Calculated properties

C14 ZrMn2 (FM) was studied in LDA, where its net magnetic moment equals 0.00 μB per atom.

A two-dimensional structure of VSnS4 (biaxial strain ε_∥ = -0.75%) was studied in PBEsol, where its net magnetic moment equals 0.11 μB per atom.

VZr2N3 (space group #139) was studied in WC, where its net magnetic moment equals 0.23 μB per atom.

Within PBEsol, CoAl (space group R-3m) is found to have a net magnetic moment of 0.33 μB per atom.

TiRuO4 (space group #14) was studied in HSE06, where its net magnetic moment equals 0.33 μB per atom.

V3Al (space group #223) (FM) was studied in PBE, where its net magnetic moment equals 0.23 μB per atom.

Within PBE+U, CuNi2P2O8 (space group #14) is found to have a net magnetic moment of 0.23 μB per atom.

Within HSE06, a two-dimensional structure of FeTe is found to have a net magnetic moment of 1.43 μB per atom.